First-principles data

We ran PBEsol ΔSCF on r2SCAN+rVV10 geometries on a Cl atom (bonded to Cl, and to O of the surface) of intact adsorbed Cl2 on bare a-InGaZnO4 surface (coverage 0.86 per nm²) (remark: not checked against measurements; one small patch, and a learned potential made the glass; partly dissociated, with a bond stretched by over 18%; at best metastable, as a reacted form is lower; less sure, as electrons probably drifted into a level that the hole pulls down) and found that its Cl 2p3/2 core-level shift (CLS) from Cl bonded to Cl in the free Cl2 molecule is -1.80 eV.
We ran r2SCAN ΔSCF on r2SCAN+rVV10 geometries on a Cl atom (in Cl2MoO; bonded to Mo; one of 2 alike) of the adsorbed product of the step MoO2Cl2 → MoOCl2* + O* on bare Pt(111) slab (coverage 0.94 per nm²) (remark: not checked against measurements; the program warned about the relaxation's electronic state; the product may have lower forms) and found that its Cl 2p3/2 XPS chemical shift referenced to Cl bonded to Mo in the free MoO2Cl2 molecule after addition of the adsorbate-free surface's work function is -2.87 eV, its Cl 2p3/2 initial-state shift vs. Mo-bound Cl in MoO2Cl2(g), adsorbate-free surface work function added is -0.02 eV and its core-hole screening part of the Cl 2p3/2 CLS relative to Cl bonded to Mo in an isolated MoO2Cl2 molecule, with the pre-adsorption surface work function added to the binding energy is -2.85 eV.
We ran HSE06 ΔSCF on r2SCAN+rVV10 geometries on a Cl atom (bonded to B, and to Al of the surface; one of 2 alike) of intact adsorbed BCl3 on clean α-Al2O3(0001) (coverage 0.73 per nm²) (remark: not checked against measurements; at best metastable, as a reacted form is lower; a bond of the surface opens) and found that its Cl 2p3/2 core-level shift (CLS) from the line of Cl bound to B in gas-phase BCl3 is -1.30 eV.
When a Cl atom (bonded to Ti, and to 3 Mo of the surface; one of 2 alike) of intact adsorbed TiCl4 on bare Mo(110) slab (coverage 0.89 per nm²) is calculated with r2SCAN ΔSCF on r2SCAN+rVV10 geometries (remark: not checked against measurements; partly dissociated, with a bond stretched by over 18%; at best metastable, as a reacted form is lower), the Cl 2p3/2 XPS chemical shift referenced to Cl bonded to Ti in the free TiCl4 molecule after addition of the adsorbate-free surface's work function is -1.82 eV, the Cl 2p3/2 initial-state shift vs. Ti-bound Cl in TiCl4(g), adsorbate-free surface work function added is 0.81 eV and the core-hole screening part of the Cl 2p3/2 CLS relative to Cl bonded to Ti in an isolated TiCl4 molecule, with the pre-adsorption surface work function added to the binding energy is -2.63 eV.